DFT results

Zn4TeSSe2 (P3m1), 1 + 1 superlattice | LDA | electron effective mass 0.11 m_e
SnGe3Te2Se2 (Pm) | SCAN | electron effective mass 0.20 m_e
MoTe2, nanosheet, bilayer, parallel stacking, Te over Mo | HSE06@PBE (remark: doubtful: the step to a band edge, which was taken from another method's bands, may not hold here) | calculated smallest direct gap 1.572 eV
NbTaZrHfSe8 (Pm), 2:2 superlattice | r2SCAN+D3(BJ) | mean distance from Ta to its 6 nearest neighbours 2.606 Å | mean distance from Nb to its 6 nearest neighbours 2.616 Å
Si3GeSn2 (Cm) | GFN1-xTB (tight binding) | bulk modulus 75 GPa
ordered Hf0.5Ti0.5C (P4/mmm) | GGA-PBE | volume 11.5 Å³/atom
TiCl4 (P2/c) | HSE | calculated band gap 3.62 eV
Mg2AuAgZn2 (P-6m2) | GGA-PBEsol | density of states within about 0.4 eV of the Fermi level 0.279 states/eV per atom
ZrTiNbN3 (P3m1) | r2SCAN+rVV10 | formation energy -1.72 eV/atom
InS, nanosheet, 180°-twisted bilayer with S in the hollow position | MS2 | ionization potential 6.27 eV
NbSTe (R3m) | rev-vdW-DF2 | volume 23.2 Å³/atom
WS2, sheet | r2SCAN+rVV10 | calculated smallest direct gap 1.969 eV
SiSe2 (Ibam) | PBE+D3(BJ) | mean electronic relative permittivity 5.617 | long-wavelength refractive index (mean over directions) 2.370
SiSSe, sheet, two layers, turned 180°, Se over Se | PBE+D3(BJ) | lattice constant a 3.373 Å | mean distance to the nearest neighbour 2.372 Å | height between the outermost atoms 8.660 Å | spacing of the two layers' centres 5.901 Å
LuCsSeS (P2_1/m), 2:2 superlattice | SevenNet-l3i5 (machine-learned potential) | bulk modulus 38 GPa
NiFeMn (I4mm) | WC (remark: not the ground state; doubtful: the run may have ended in a false, metastable or unconverged electronic or spin state) | magnetic moment 1.21 μB/atom